When 2-atom Re nucleus on an Ag(111) substrate (lowest heaped or upright form) is calculated with r2SCAN+rVV10, the minimum intra-cluster Re-Re bond length is 2.11 angstrom, the d_min(Ag_surf) is 2.63 angstrom, the net Bader charge of the cluster is 0.24 e, the net Hirshfeld spin moment of the cluster is 1.3 μB and the energy to detach the cluster from the support with its shape held frozen (positive if bound) is 2.88 eV.
We ran r2SCAN+rVV10 on the GaAs(110)-supported Re_3 cluster (bare support) (lowest heaped or upright form) (remark: an atom lies within the surface) and found that its minimum intra-cluster Re-Re bond length is 2.24 angstrom, its d_min(As_surf) is 2.43 angstrom, its net Bader charge of the cluster is 0.25 e, its net Hirshfeld spin moment of the cluster is 0.6 μB and its energy to detach the cluster from the support with its shape held frozen (positive if bound) is 8.98 eV.